Relaxed structures from a DFT study of these cases, among others:
- a bilayer of SnSSe (S-Sn-Se from the bottom) on SnSe2 in AbC AbC stacking; sites lettered from the bottom, anions in capitals, strained to a common lattice
- a bilayer of SnSSe (S-Sn-Se from the bottom) on SnSe2 in AbC BcA stacking; sites lettered from the bottom, anions in capitals, strained to a common lattice
- a bilayer of SnSSe (S-Sn-Se from the bottom) on SnSe2 midway between AbC AbC and AbC BcA stacking; sites lettered from the bottom, anions in capitals, strained to a common lattice
- a bilayer of SnSSe (S-Sn-Se from the bottom) on SnSe2 in AbC CaB stacking; sites lettered from the bottom, anions in capitals, strained to a common lattice
- a bilayer of SnSSe (S-Sn-Se from the bottom) on SnSe2 sliding from AbC AbC to AbC BcA stacking; sites lettered from the bottom, anions in capitals, strained to a common lattice
- a bilayer of SnSSe (S-Sn-Se from the bottom) on SnSe2 with its upper layer shifted 1/6 of the cell's long diagonal from AbC CaB stacking; sites lettered from the bottom, anions in capitals, strained to a common lattice
- a bilayer of SnSSe (S-Sn-Se from the bottom) on SnSe2 with its upper layer shifted 5/12 of the cell's long diagonal from AbC CaB stacking; sites lettered from the bottom, anions in capitals, strained to a common lattice
- a bilayer of SnSSe (S-Sn-Se from the bottom) on SnSe2 with its upper layer shifted 7/12 of the cell's long diagonal from AbC CaB stacking; sites lettered from the bottom, anions in capitals, strained to a common lattice

They can include metastable forms, forms that only their symmetry keeps from distorting, and reference structures, such as a clean host or a free molecule. Many lattices were held, and may come from another functional.

A free-standing sheet (1 S, 3 Se and 2 Sn atoms), relaxed in r2SCAN+rVV10:
6
Lattice="3.2687 -1.8872 0 3.2687 1.8872 0 0 0 24" pbc="T T F"
Se 0 0 6.986
Sn 2.179 0 8.58
Se 4.358 0 10.175
S 4.358 0 13.991
Sn 0 0 15.426
Se 2.179 0 17.013

A free-standing sheet (1 S, 3 Se and 2 Sn atoms), relaxed in r2SCAN+rVV10 with the layers' lateral shift held:
6
Lattice="3.2687 -1.8872 0 3.2687 1.8872 0 0 0 24" pbc="T T F"
Se 0.008 0 7.142
Sn 2.184 0 8.735
Se 4.346 0 10.33
S 5.459 0 13.835
Sn 1.085 0 15.271
Se 3.262 0 16.858

A free-standing sheet (1 S, 3 Se and 2 Sn atoms), relaxed in r2SCAN+rVV10:
6
Lattice="3.2687 -1.8872 0 3.2687 1.8872 0 0 0 24" pbc="T T F"
Se 0 0 7.372
Sn 2.179 0 8.966
Se 4.358 0 10.56
S 0 0 13.605
Sn 2.179 0 15.041
Se 4.358 0 16.628

A free-standing sheet (1 S, 3 Se and 2 Sn atoms), relaxed in r2SCAN+rVV10 with the layers' lateral shift held:
6
Lattice="3.2687 -1.8872 0 3.2687 1.8872 0 0 0 24" pbc="T T F"
Se 6.531 0 7.329
Sn 2.176 0 8.923
Se 4.369 0 10.517
S 0.535 0 13.648
Sn 2.727 0 15.084
Se 4.91 0 16.671

A free-standing sheet (1 S, 3 Se and 2 Sn atoms), relaxed in r2SCAN+rVV10 with the layers' lateral shift held:
6
Lattice="3.2687 -1.8872 0 3.2687 1.8872 0 0 0 24" pbc="T T F"
Se 6.532 0 7.279
Sn 2.177 0 8.872
Se 4.366 0 10.466
S 1.082 0 13.699
Sn 3.271 0 15.135
Se 5.453 0 16.721

A free-standing sheet (1 S, 3 Se and 2 Sn atoms), relaxed in r2SCAN+rVV10 with the layers' lateral shift held:
6
Lattice="3.2687 -1.8872 0 3.2687 1.8872 0 0 0 24" pbc="T T F"
Se 6.536 0 7.286
Sn 2.179 0 8.879
Se 4.36 0 10.472
S 1.633 0 13.693
Sn 3.814 0 15.128
Se 5.994 0 16.714

A free-standing sheet (1 S, 3 Se and 2 Sn atoms), relaxed in r2SCAN+rVV10:
6
Lattice="3.2687 -1.8872 0 3.2687 1.8872 0 0 0 24" pbc="T T F"
Se 0 0 7.314
Sn 2.179 0 8.907
Se 4.358 0 10.5
S 2.179 0 13.665
Sn 4.358 0 15.1
Se 0 0 16.686

A free-standing sheet (1 S, 3 Se and 2 Sn atoms), relaxed in r2SCAN+rVV10 with the layers' lateral shift held:
6
Lattice="3.2687 -1.8872 0 3.2687 1.8872 0 0 0 24" pbc="T T F"
Se 6.533 0 7.124
Sn 2.176 0 8.717
Se 4.365 0 10.312
S 3.262 0 13.854
Sn 5.45 0 15.289
Se 1.094 0 16.876

A free-standing sheet (1 S, 3 Se and 2 Sn atoms), relaxed in rev-vdW-DF2:
6
Lattice="3.288 -1.8983 0 3.288 1.8983 0 0 0 24" pbc="T T F"
Se 0 0 6.995
Sn 2.192 0 8.613
Se 4.384 0 10.234
S 4.384 0 13.936
Sn 0 0 15.394
Se 2.192 0 17.005

A free-standing sheet (1 S, 3 Se and 2 Sn atoms), relaxed in rev-vdW-DF2 with the layers' lateral shift held:
6
Lattice="3.288 -1.8983 0 3.288 1.8983 0 0 0 24" pbc="T T F"
Se 0.01 0 7.157
Sn 2.198 0 8.775
Se 4.368 0 10.396
S 5.495 0 13.774
Sn 1.091 0 15.232
Se 3.278 0 16.843

A free-standing sheet (1 S, 3 Se and 2 Sn atoms), relaxed in rev-vdW-DF2:
6
Lattice="3.288 -1.8983 0 3.288 1.8983 0 0 0 24" pbc="T T F"
Se 0 0 7.425
Sn 2.192 0 9.043
Se 4.384 0 10.662
S 0 0 13.506
Sn 2.192 0 14.966
Se 4.384 0 16.576

A free-standing sheet (1 S, 3 Se and 2 Sn atoms), relaxed in rev-vdW-DF2 with the layers' lateral shift held:
6
Lattice="3.288 -1.8983 0 3.288 1.8983 0 0 0 24" pbc="T T F"
Se 6.565 0 7.375
Sn 2.186 0 8.993
Se 4.401 0 10.613
S 0.532 0 13.556
Sn 2.745 0 15.015
Se 4.943 0 16.625

A free-standing sheet (1 S, 3 Se and 2 Sn atoms), relaxed in rev-vdW-DF2 with the layers' lateral shift held:
6
Lattice="3.288 -1.8983 0 3.288 1.8983 0 0 0 24" pbc="T T F"
Se 6.567 0 7.303
Sn 2.188 0 8.921
Se 4.397 0 10.54
S 1.083 0 13.629
Sn 3.292 0 15.087
Se 5.489 0 16.697

A free-standing sheet (1 S, 3 Se and 2 Sn atoms), relaxed in rev-vdW-DF2 with the layers' lateral shift held:
6
Lattice="3.288 -1.8983 0 3.288 1.8983 0 0 0 24" pbc="T T F"
Se 6.572 0 7.295
Sn 2.191 0 8.912
Se 4.389 0 10.531
S 1.639 0 13.638
Sn 3.837 0 15.095
Se 6.032 0 16.705

A free-standing sheet (1 S, 3 Se and 2 Sn atoms), relaxed in rev-vdW-DF2:
6
Lattice="3.288 -1.8983 0 3.288 1.8983 0 0 0 24" pbc="T T F"
Se 0 0 7.319
Sn 2.192 0 8.936
Se 4.384 0 10.553
S 2.192 0 13.616
Sn 4.384 0 15.072
Se 0 0 16.682

A free-standing sheet (1 S, 3 Se and 2 Sn atoms), relaxed in rev-vdW-DF2 with the layers' lateral shift held:
6
Lattice="3.288 -1.8983 0 3.288 1.8983 0 0 0 24" pbc="T T F"
Se 6.572 0 7.129
Sn 2.189 0 8.747
Se 4.391 0 10.367
S 3.281 0 13.803
Sn 5.483 0 15.26
Se 1.1 0 16.871

A free-standing sheet (1 S, 3 Se and 2 Sn atoms), relaxed in optB86b-vdW:
6
Lattice="3.2817 -1.8947 0 3.2817 1.8947 0 0 0 24" pbc="T T F"
Se 0 0 6.995
Sn 2.188 0 8.613
Se 4.376 0 10.235
S 4.376 0 13.936
Sn 0 0 15.394
Se 2.188 0 17.006

A free-standing sheet (1 S, 3 Se and 2 Sn atoms), relaxed in optB86b-vdW with the layers' lateral shift held:
6
Lattice="3.2817 -1.8947 0 3.2817 1.8947 0 0 0 24" pbc="T T F"
Se 0.01 0 7.154
Sn 2.193 0 8.772
Se 4.36 0 10.393
S 5.484 0 13.777
Sn 1.089 0 15.235
Se 3.272 0 16.847

A free-standing sheet (1 S, 3 Se and 2 Sn atoms), relaxed in optB86b-vdW:
6
Lattice="3.2817 -1.8947 0 3.2817 1.8947 0 0 0 24" pbc="T T F"
Se 0 0 7.414
Sn 2.188 0 9.032
Se 4.376 0 10.651
S 0 0 13.516
Sn 2.188 0 14.977
Se 4.376 0 16.587

A free-standing sheet (1 S, 3 Se and 2 Sn atoms), relaxed in optB86b-vdW with the layers' lateral shift held:
6
Lattice="3.2817 -1.8947 0 3.2817 1.8947 0 0 0 24" pbc="T T F"
Se 6.552 0 7.368
Sn 2.182 0 8.986
Se 4.392 0 10.605
S 0.531 0 13.563
Sn 2.74 0 15.023
Se 4.933 0 16.633

A free-standing sheet (1 S, 3 Se and 2 Sn atoms), relaxed in optB86b-vdW with the layers' lateral shift held:
6
Lattice="3.2817 -1.8947 0 3.2817 1.8947 0 0 0 24" pbc="T T F"
Se 6.555 0 7.298
Sn 2.184 0 8.916
Se 4.388 0 10.536
S 1.082 0 13.633
Sn 3.285 0 15.092
Se 5.478 0 16.703

A free-standing sheet (1 S, 3 Se and 2 Sn atoms), relaxed in optB86b-vdW with the layers' lateral shift held:
6
Lattice="3.2817 -1.8947 0 3.2817 1.8947 0 0 0 24" pbc="T T F"
Se 6.56 0 7.292
Sn 2.187 0 8.909
Se 4.38 0 10.528
S 1.637 0 13.641
Sn 3.829 0 15.099
Se 6.02 0 16.709

A free-standing sheet (1 S, 3 Se and 2 Sn atoms), relaxed in optB86b-vdW:
6
Lattice="3.2817 -1.8947 0 3.2817 1.8947 0 0 0 24" pbc="T T F"
Se 0 0 7.313
Sn 2.188 0 8.93
Se 4.376 0 10.548
S 2.188 0 13.621
Sn 4.376 0 15.078
Se 0 0 16.688

A free-standing sheet (1 S, 3 Se and 2 Sn atoms), relaxed in optB86b-vdW with the layers' lateral shift held:
6
Lattice="3.2817 -1.8947 0 3.2817 1.8947 0 0 0 24" pbc="T T F"
Se 6.559 0 7.129
Sn 2.185 0 8.747
Se 4.383 0 10.368
S 3.274 0 13.802
Sn 5.472 0 15.26
Se 1.098 0 16.872

A free-standing sheet (1 S, 3 Se and 2 Sn atoms), relaxed in LDA:
6
Lattice="3.2324 -1.8662 0 3.2324 1.8662 0 0 0 24" pbc="T T F"
Se 0 0 7.07
Sn 2.155 0 8.666
Se 4.31 0 10.266
S 4.31 0 13.899
Sn 0 0 15.34
Se 2.155 0 16.93

A free-standing sheet (1 S, 3 Se and 2 Sn atoms), relaxed in LDA with the layers' lateral shift held:
6
Lattice="3.2324 -1.8662 0 3.2324 1.8662 0 0 0 24" pbc="T T F"
Se 0.008 0 7.243
Sn 2.16 0 8.839
Se 4.297 0 10.44
S 5.4 0 13.725
Sn 1.073 0 15.167
Se 3.224 0 16.757

A free-standing sheet (1 S, 3 Se and 2 Sn atoms), relaxed in LDA:
6
Lattice="3.2324 -1.8662 0 3.2324 1.8662 0 0 0 24" pbc="T T F"
Se 0 0 7.551
Sn 2.155 0 9.147
Se 4.31 0 10.748
S 0 0 13.414
Sn 2.155 0 14.862
Se 4.31 0 16.45

A free-standing sheet (1 S, 3 Se and 2 Sn atoms), relaxed in LDA with the layers' lateral shift held:
6
Lattice="3.2324 -1.8662 0 3.2324 1.8662 0 0 0 24" pbc="T T F"
Se 6.451 0 7.499
Sn 2.149 0 9.094
Se 4.329 0 10.695
S 0.52 0 13.467
Sn 2.699 0 14.914
Se 4.861 0 16.502

A free-standing sheet (1 S, 3 Se and 2 Sn atoms), relaxed in LDA with the layers' lateral shift held:
6
Lattice="3.2324 -1.8662 0 3.2324 1.8662 0 0 0 24" pbc="T T F"
Se 6.453 0 7.416
Sn 2.151 0 9.012
Se 4.326 0 10.612
S 1.062 0 13.552
Sn 3.236 0 14.996
Se 5.399 0 16.585

A free-standing sheet (1 S, 3 Se and 2 Sn atoms), relaxed in LDA with the layers' lateral shift held:
6
Lattice="3.2324 -1.8662 0 3.2324 1.8662 0 0 0 24" pbc="T T F"
Se 6.46 0 7.399
Sn 2.154 0 8.994
Se 4.316 0 10.593
S 1.61 0 13.571
Sn 3.772 0 15.013
Se 5.931 0 16.602

A free-standing sheet (1 S, 3 Se and 2 Sn atoms), relaxed in LDA:
6
Lattice="3.2324 -1.8662 0 3.2324 1.8662 0 0 0 24" pbc="T T F"
Se 0 0 7.426
Sn 2.155 0 9.02
Se 4.31 0 10.618
S 2.155 0 13.546
Sn 4.31 0 14.987
Se 0 0 16.575

A free-standing sheet (1 S, 3 Se and 2 Sn atoms), relaxed in LDA with the layers' lateral shift held:
6
Lattice="3.2324 -1.8662 0 3.2324 1.8662 0 0 0 24" pbc="T T F"
Se 6.463 0 7.208
Sn 2.153 0 8.804
Se 4.314 0 10.403
S 3.228 0 13.762
Sn 5.389 0 15.203
Se 1.08 0 16.793

A free-standing sheet (1 S, 3 Se and 2 Sn atoms), relaxed in r2SCAN+rVV10 with the layers' lateral shift held:
6
Lattice="3.2687 -1.8872 0 3.2687 1.8872 0 0 0 24" pbc="T T F"
Se 3.265 1.88 7.217
Sn 2.177 -0.004 8.811
Se 4.364 0.011 10.405
S 1.084 0.461 13.76
Sn 3.27 0.476 15.196
Se 5.451 0.479 16.782
